Within r²SCAN, ZrTaB2 (Amm2) is found to have a DOS at the Fermi level (SOC included) of 0.31 per eV per atom and an E_coh with spin-orbit coupling of 7.16 eV per atom.
tetragonal Zr11Sb18 (I-42d) was studied in r²SCAN, where its DOS at the Fermi level (SOC included) equals 0.30 per eV per atom.
Within r²SCAN, tetragonal Cu2Pt9Mo (P4/mmm) is found to have a DOS at the Fermi level (SOC included) of 0.97 per eV per atom.
Within r²SCAN, orthorhombic Pd5BaSb2 (Immm) is found to have a DOS at the Fermi level (SOC included) of 0.48 per eV per atom.
orthorhombic ZrHf2Ge (Cmcm) was studied in r²SCAN, where its DOS at the Fermi level (SOC included) equals 0.70 per eV per atom.
Within r²SCAN, Mg2IrGe2 (P4/mbm) is found to have a DOS at the Fermi level (SOC included) of 0.15 per eV per atom.
rhombohedral Sn2AsTe (R-3m) was studied in r2SCAN+rVV10, where its DOS at the Fermi level (SOC included) equals 0.54 per eV per atom.
Within r²SCAN, Fe2Pd9Sb (P4/mmm) is found to have a DOS at the Fermi level (SOC included) of 0.56 per eV per atom.